Calculated properties

Within r2SCAN+rVV10 on rescaled rev-vdW-DF2 geometries, near-surface O diffusion into the Si-terminated C54-TiSi₂(111) slab (axes a < b < c, 1.5 O atoms/nm², from its most stable site on the surface to that up to 2.15 Å deep) (remark: not checked against measurements; the clean surface is partly reconstructed) is found to have an effective barrier for the overall process, ZPE not included of 1.98 eV.
The reaction [C4H11O3Si]* + Mo(CO)6 → [C4H11O3Si]Mo(CO)5* + CO at a full inhibitor layer of butyltrihydroxysilane (bound by Si(nBu)(OH)3 → SiC4H11O3* + ½ H2; 5.4 per nm²), less one molecule per cell, on clean W(110) (1.48 nm² surface unit cell, gas-phase pressure of 10 Pa) was studied in transition-state theory on rev-vdW-DF2//r2SCAN+rVV10 (remark: not checked against measurements; from a constrained structure, not a true saddle; the reference layer relaxed to a lower form; the separated products may be too high; the top may be a constrained point on the way into the layer; with estimated vibrations), where its log10 of net reaction events per site per second at 150 °C, disregarding competing reactions equals -31.9, its log10 of net reaction events per site per second at 250 °C, disregarding competing reactions equals -26.3 and its log10 of net reaction events per site per second at 350 °C, disregarding competing reactions equals -22.5.
Within PBE0-D3(BJ)//ωB97X-D3(BJ), dissociative electron ionisation of an isolated SiH₃(SH) molecule into SiH₃⁺, neutral SH and 2 outgoing electrons (remark: not checked against measurements) is found to have a thermochemical threshold at 0 K of 11.87 eV.
Within harmonic transition-state theory on r2SCAN+rVV10//rev-vdW-DF2, the reaction Ru(C2H5)Cp(CO)2* + O* → Ru(cyclo[CCHCHCHCH])(C2H5)(CO)2* + OH* on Ru(0001) precovered with 5.0 O per nm² (1.59 nm² cell) (remark: the same calculation in rev-vdW-DF2 missed its lab check on clean surfaces' barriers; may be too fast, as any rise to the separated fragments isn't counted) is found to have a common logarithm of the rate constant of the forward reaction in s⁻¹ per site, at 200 °C and unit coverages of 3.7, a common logarithm of the rate constant of the forward reaction in s⁻¹ per site, at 300 °C and unit coverages of 5.2 and a common logarithm of the rate constant of the forward reaction in s⁻¹ per site, at 400 °C and unit coverages of 6.3.
atomic Al adsorbed on the Al-terminated (103) surface of Al₃Ti (Strukturbericht D0_22) (most stable termination, unreconstructed) was studied in RPBE (remark: the same calculation in r2SCAN missed its lab check on pure metals' adatoms; uses lower magnetic states in which it wasn't relaxed; this ideal face wouldn't be stable in equilibrium), where its migration energy E_m for motion along [010] equals 0.80 eV and its activation energy for migration across [010] equals 0.92 eV.
Within transition-state theory on r2SCAN+rVV10, the reaction BuSH → SBu* + H* (by S-H scission, with the H going to the surface's N; BuSH = butanethiol) on bare (100) face of TiN (1.16 nm² surface unit cell, gas-phase pressure of 10 Pa) (remark: this method missed its lab check on sticking probabilities; the product can fall back, so it assumes a further step that takes 1 s; with estimated vibrations) is found to have a log10 of net reaction events per site per second at 150 °C, disregarding competing reactions of -0.8, a log10 of net reaction events per site per second at 250 °C, disregarding competing reactions of -3.3, a log10 of net reaction events per site per second at 350 °C, disregarding competing reactions of -4.9 and a log10 of net reaction events per site per second at 450 °C, disregarding competing reactions of -6.0.
Within HSE06, an O vacancy with added H near the interface of amorphous Al2O3 on β-Ga2O3(-201) (1.1 Å into the β-Ga2O3 from interface 1) (remark: one site in one model; the passivant doesn't stay bonded at the defect; its depth differs with its charge; this method missed its lab check) is found to have a (+3/+1) charge transition level above the VBM of β-Ga₂O₃ of 2.34 eV.
A C atom occupying a P lattice site (C(P)) in GaP (charge state -1) was studied in PBEsol, where its d(C–Ga) for the 4 closest Ga atoms equals 2.04 Å and its spring constant along the C–Ga axis for each of the 4 nearest Ga atoms equals 7.4 eV/Å².
A Zn atom (bonded to 4 O; 3.84 Å from the defect) at an O vacancy (charge 0; the missing O was bonded to 4 Zn; nearest metals Zn at 1.6 Å, Zn at 1.7 Å, Zn at 1.7 Å, Zn at 1.9 Å and Zn at 3.7 Å) in amorphous oxide of Ga and Zn in the atomic ratio 1:5 was studied in HSE06 on r2SCAN geometries (remark: such values missed their lab check; a learned potential made the glass), where its ⁶⁷Zn NQCC (C_Q) equals 20.8 MHz.
Randomly placed Al vacancies in RuAl in Pm-3m (2.8 per 100 lattice sites, or 6% of the Al sites) was studied in PBEsol, where its volumetric mass density equals 8.06 g cm⁻³ and its (V − V_perfect)/V_perfect at equal number of lattice sites (uncertainty ≥ 0.5 pp) equals -1.2 %.
La on Bi's site in BiSbTe3 in P2/m (an ordered alloy, with the pure elements as reservoirs) was studied in HSE06 (remark: an unsure finite-size correction; a hybrid suits this metal reservoir poorly; not checked against measurements), where its formation energy ΔE_f with the Fermi level at the center of the bandgap equals -3.49 eV, its thermodynamically stable charge state at E_F = E_VBM + E_g/2 equals 0.00 e and its energy of formation for net charge 0 with the electron chemical potential at the VBM equals -3.49 eV.
Within r2SCAN+rVV10//rev-vdW-DF2, the reaction CH3CH2CHCH2* → CH3CHCHCH2* + H* on Mo(110) (remark: not checked against measurements) is found to have a reaction energy with each species adsorbed separately of -0.68 eV.
A C atom (bonded to H, O and 2 C) of intact adsorbed iPrOH on bare Co(0001) (coverage 1.19 per nm²) was studied in r2SCAN ΔSCF on r2SCAN+rVV10 geometries, where its C 1s XPS peak position on a Fermi-referenced binding-energy scale calibrated with one measured line equals 286.37 eV.
CH₃C(CH)NC(CH₃)NC(CH₂)CH₂(a) → CH₃C(C)NC(CH₃)NC(CH₂)CH₂(a) + H(a) on the Cu(111) facet was studied in rev-vdW-DF2 (remark: this method missed its lab check), where its activation energy (E_a) relative to the adsorbed reactant state equals 1.71 eV.
Within ωB97M-V//r2SCAN+rVV10, the reaction Zn* + SiCl4(g) → [1 Si in Zn's place, with 2 Cl adsorbed]* + ZnCl2(g) at a top Zn atom (originally bonded to 3 O) on bare wurtzite ZnO(10-10) (1.34 nm² cell) (remark: not checked against measurements) is found to have a conversion reaction energy of -3.31 eV.
Within r2SCAN+rVV10//rev-vdW-DF2, CH₃CH₂C on the Si-terminated PtSi(011) surface (axes b < a < c) (remark: the same calculation in rev-vdW-DF2 missed its lab check; the surface itself rearranges) is found to have a formation energy (reference species: CH₄(g), H₂(g)) of 3.17 eV.
Within PBE0-D3(BJ)/SMD//B3LYP-D4, the reaction of HF with Si(GeH₃)₃(SiH₂OH) in water to give SiH₂F(OH) and SiH(GeH₃)₃ (solutes in molecular (undissociated) form, 1 M in pure water, implicit solvation only) (remark: checked against only a few measurements; the continuum hydrates HF too weakly) is found to have a ΔG_rxn at 25 °C of -113.2 kJ/mol.
gaseous SiEt (name: ethylsilicon) was studied in ωB97X-D3(BJ), where its vibrational zero-point energy equals 1.734 eV, its lowest harmonic vibrational wavenumber equals 162 cm^-1 and its highest harmonic frequency ω_max equals 3131 cm^-1.
Within binary-encounter-Bethe (BEB) theory on Hartree-Fock orbitals with an ωB97M-V threshold, gaseous GaH2(NEtMe) (name: (ethylmethylamido)dihydridogallium) (remark: not checked against measurements) is found to have a k_iz (Maxwellian, T_e = 2 eV) of 4.5e-16 m³/s, a k_iz (Maxwellian, T_e = 3 eV) of 3.1e-15 m³/s, a k_iz (Maxwellian, T_e = 5 eV) of 1.9e-14 m³/s and a k_iz (Maxwellian, T_e = 10 eV) of 9.7e-14 m³/s.
Within PBEsol with a finer k-mesh on r2SCAN+rVV10 geometries, the Ru(0001)/w-ZnO(0001)/Ru(0001) junction in short circuit (8 cation planes thick, hcp Ru strained to fit the film, abrupt single-domain model) (remark: the same calculation in r2SCAN+rVV10 missed its lab check; carriers spilled into the film in r2SCAN+rVV10, so barriers and fields reflect a pinned band edge, not the interface; includes any change in the interface's bonding) is found to have a Δφ_Bn on switching P from pointing toward the electrode to pointing away from it of -0.83 eV.
Within r2SCAN, a free-standing 0.68 nm thick (110) film of WSi2 in I4/mmm (3 atomic layers, with 5.6 F atoms/nm² adsorbed in an ordered layer on the top face) (remark: magnetic here, unlike the bulk, perhaps spuriously) is found to have a density of states at the Fermi energy per conductor atom of 0.460 states/(eV atom).
the aqueous reaction Si(OH)₂NH(SiH₂NH)₂ (ring cluster model of silicon nitride) + H₃O⁺ with acid hydrolysis of the Si–N bond at Si(OH)₂-NH (with 3 extra explicit water molecules and 1 M etchant, via an associative route) was studied in r2SCAN-D4/SMD//B3LYP-D4 (remark: this method missed its lab check; in ωB97M-V/SMD it lies below a neighboring minimum, so is no barrier from that side), where its relative Gibbs energy of TS2 (2 H transfers, 25 °C, separated reactants = 0) equals 25.9 kJ/mol and its G(TS3, Si-N breaking) − ΣG(isolated reactants) at 25 °C equals 37.0 kJ/mol.
A Zn atom (neighbours O at 1.92, 1.93, 2.02 and 2.04 Å; nearest metal Ga at 2.88 Å; 2.36 Å from the defect) at interstitial H (charge 0; as H on metal; nearest metals Zn at 1.8 Å, Zn at 2.1 Å, Ga at 2.4 Å, Zn at 2.4 Å and Zn at 2.9 Å) in amorphous mixed oxide of indium, gallium and zinc in the atomic proportions 1:1:4 was studied in LAK on r2SCAN geometries (remark: a learned potential made the glass; the isotropic part lacks core polarization; this form is never the stable one in HSE06), where its a_iso(⁶⁷Zn) equals -10.1 MHz, its principal ⁶⁷Zn hyperfine coupling constant of smallest magnitude equals -9.4 MHz, its ⁶⁷Zn hyperfine principal value (intermediate in magnitude) equals -9.9 MHz and its largest-magnitude ⁶⁷Zn A-tensor principal component equals -10.8 MHz.
A Zn atom (neighbours O at 1.93, 2.00, 2.15 and 2.17 Å; H at 1.73 Å; nearest metal Ga at 2.74 Å; 1.73 Å from the defect) at an O vacancy holding one H (charge 0; as H on metal; the missing O was bonded to 2 Ga and 1 Zn; nearest metals Ga at 1.8 Å, Zn at 2.0 Å, Ga at 2.4 Å, Zn at 2.5 Å and Zn at 3.1 Å) in amorphous mixed oxide of indium, gallium and zinc in the atomic proportions 1:3:6 was studied in HSE06 on r2SCAN geometries (remark: a learned potential made the glass; it may ionize in a larger cell; this form is never the stable one in HSE06), where its s-channel spin population in the atom's projector augmented-wave sphere equals 0.017 electrons, its p component of the local spin magnetization in the PAW sphere equals 0.017 electrons and its spin-up minus spin-down d occupation in the atom's PAW sphere equals 0.009 electrons.
the aqueous conversion of [MoO2(C2H2O4)(C2O4)(OH)]⁻ (octahedral, singlet, ligand bound by 3 carboxyl O, protonated at carboxyl O ×2) to [MoO2(C2HO4)(C2O4)]⁻ (octahedral, singlet, ligand bound by 4 carboxyl O, protonated at carboxyl O) (balanced by liquid water; ligand, in any protonation state: oxalate) was studied in ωB97M-V/SMD//B3LYP-D4 with 12 explicit outer waters and a learned potential's vibrations (remark: not checked against measurements; unsure by about 10 kJ/mol), where its standard Gibbs free energy change at 25 °C equals 16.0 kJ/mol.
A Zn atom (bonded to 4 O; 3.85 Å from the defect) at an O vacancy (charge +2; the missing O was bonded to 2 In and 1 Ga; nearest metals In at 2.1 Å, In at 2.5 Å, Ga at 2.6 Å, Ga at 3.2 Å and Zn at 3.6 Å) in low-density non-crystalline InGaZnO₄ (mass density 5.53 g/cm³) was studied in LAK on r2SCAN geometries (remark: such values missed their lab check; a learned potential made the glass; includes a lasting rearrangement of the glass), where its ⁶⁷Zn NQCC (C_Q) equals 22.8 MHz.
Within r2SCAN-D4/SMD//B3LYP-D4 with no outer waters, the aqueous conversion of [WO2(C2HO4)(C2H2O4)(OH)(H2O)] (distorted octahedral, singlet, ligand bound by 2 carboxyl O, protonated at carboxyl O ×3) to [WO2(C2HO4)2(H2O)] (octahedral, singlet, ligand bound by 3 carboxyl O, protonated at carboxyl O ×2) (balanced by liquid water; ligand, in any protonation state: oxalate) (remark: not checked against measurements) is found to have a standard Gibbs free energy change at 25 °C of -1.2 kJ/mol.
One HF molecule in methyl-terminated OSG (SiCOH) with Me/Si ≈ 0.67 (Si₂₇C₁₈O₄₅H₅₄ cell) (site of lowest insertion energy in one supercell, nearest atom of the unperturbed glass 2.59 Å from its center, tightest contact H–O 1.72 Å) was studied in r2SCAN+rVV10 (remark: not checked against measurements; the glass is a bond-switching model), where its solution energy (relative to the free gas, negative if bound) equals -0.57 eV and its E_sol(with ZPE) − E_sol(without ZPE) equals 0.07 eV.
non-polar orthorhombic (Pbcn) HfO2 with Al on 3.12% of the cation sites, Gd on 3.12% of the cation sites and compensating vacancies on 1.56% of the O sites (stress-free, one quasi-random Hf30AlGdO63 cell) was studied in PBEsol (remark: not checked against measurements), where its min(a_pc, b_pc, c_pc) equals 4.949 Å, its intermediate pseudocubic lattice constant equals 5.177 Å and its pseudocubic long-axis length equals 5.637 Å.
Zr-for-Hf substitution at the (010)-plane 180° ferroelectric domain wall in o-phase (Pca2_1) Hf₀.₅Zr₀.₅O₂ (with the tetragonal pattern kept and the polar layers in register, cations ordered in planes that alternate along c, at -2% biaxial strain across the polar axis, charge 0, defect at (0, 0, 0) of the non-polar parent's cell, one defect per 53 Å² of wall) was studied in LDA on r2SCAN+rVV10 geometries (remark: not checked against measurements), where its defect binding energy at the domain wall, where positive values favor binding equals 0.080 eV and its magnitude of ΔE between the domains on either side of the wall equals 0.005 eV.
Within r2SCAN-D4//ωB97X-D3(BJ), the gas-phase dissociative ionization e⁻ + NiI(NH2) → NiI + NH2⁺ + 2 e⁻ (remark: not checked against measurements) is found to have a thermochemical threshold at 0 K of 14.30 eV.
Cu_n (n = 2) on an α-cristobalite SiO₂(101) slab carrying 4.9 surface NH₂ groups/nm² (lowest-energy structure found, unreacted with the surface) was studied in PBEsol (remark: the same calculation in r2SCAN+rVV10 missed its lab check; may include a change of the surface itself; the surface is metastable, as it has a lower form), where its −E_form per atom of the adsorbed cluster, relative to isolated adatoms (positive = stable) equals 0.97 eV, its reaction energy for cluster(N) → cluster(N−1) + isolated adatom, all adsorbed equals 1.93 eV, its excess energy per atom relative to the bulk metal equals 2.05 eV and its per-atom atomization energy of the supported cluster, to free atoms and the bare surface equals 2.02 eV.